DFT results

Compound; Case; Method; Result
otherwise hydrogen-terminated Si(001) 2x1 surface; "reaction SiH2Cl2(g) → SiH2Cl* + Cl* (dissociative adsorption; SiH2Cl goes to the C atom and Cl to the Si atom) at the two atoms of one dimer (bare Si and bare C), 2.36 nm² supercell"; r²SCAN+rVV10; "length of the new Si-C bond in the product 1.89 Å; length of the new Cl-Si bond in the product 2.08 Å"
Si(111) capped by a monolayer of H, one on each topmost Si; etch step (*Si)3SiH + CF2(g) → (*Si)2SiH-CF2-*Si (CF2 inserting into the Si-Si back bond), 1.15 nm² supercell; r²SCAN+rVV10; "length of the new Si-C bond in the product (shorter of two) 1.87 Å; length of the new Si-C bond in the product (longer of two) 1.97 Å"